Calculated properties

r²SCAN+U predicts that CoZrRuO6 in No. 163 has a heat of formation of -2.01 eV/atom.
r2SCAN meta-GGA gives Mg2Nb3VN6 in No. 193 a heat of formation of -1.31 eV/atom.
r2SCAN meta-GGA gives BaSnNbN3 in P21/c a heat of formation of -0.85 eV/atom.
r2SCAN meta-GGA gives SrW5Ge3 in No. 15 a heat of formation of -0.10 eV/atom.
r2SCAN meta-GGA gives YMgAuO3 in No. 8 a heat of formation of -2.54 eV/atom.
r²SCAN+rVV10 gives CSb7 in No. 69 a heat of formation of 0.28 eV/atom.
HSE06 hybrid DFT predicts that Mg2Si2AsP3 in No. 5 has a heat of formation of -0.47 eV/atom.
r²SCAN+rVV10 predicts that Sn4O(PO4)2 in I-42m has a heat of formation of -1.83 eV/atom.
r2SCAN meta-GGA predicts that Ba2SnMo2N4 in Cmcm has a heat of formation of -0.67 eV/atom.
r²SCANh gives SnGe in No. 11 a heat of formation of 0.05 eV/atom.
r²SCAN+U gives ZnCrO3 in No. 2 a heat of formation of -1.88 eV/atom.
r2SCAN meta-GGA gives Sr2YIn3Ge2O12 in No. 142 (NSP calculation) a heat of formation of -2.45 eV/atom.
r²SCAN+rVV10 gives Mo8Te3 in C2/m (no spin) a heat of formation of 0.06 eV/atom.
r2SCAN meta-GGA gives Cu4MgRh3O8 in No. 166 a heat of formation of -1.07 eV/atom.
r2SCAN meta-GGA gives Ca5GeP2 in No. 15 a heat of formation of -1.10 eV/atom.
r2SCAN meta-GGA predicts that MnCuSb in No. 216 has a heat of formation of -0.13 eV/atom.
r²SCAN+rVV10 predicts that LaAlGeS5 in No. 14 has a heat of formation of -1.33 eV/atom.
r²SCAN+rVV10 gives CdCr2Te4 in No. 227 a heat of formation of -0.47 eV/atom.
r2SCAN meta-GGA predicts that MgBeAl4Si2N8 in No. 6 has a heat of formation of -1.48 eV/atom.
r²SCAN+rVV10 gives In2Ge3Sb2 in No. 7 a heat of formation of -0.04 eV/atom.
r²SCAN+U gives BaNi2HfO6 in No. 12 a heat of formation of -2.27 eV/atom.
DFT (PBEsol) gives Ti3VB4 in No. 6 a heat of formation of -0.88 eV/atom.
r²SCAN+rVV10 gives AlO(NO3) in No. 29 a heat of formation of -1.52 eV/atom.
When Mn2SiO4 (tephroite, Pnma) is measured, the formation enthalpy is -1678.5 kJ/mol (298 K). r2SCAN meta-GGA predicts that Mn2SiO4 in I-42d has a heat of formation of -2.42 eV/atom.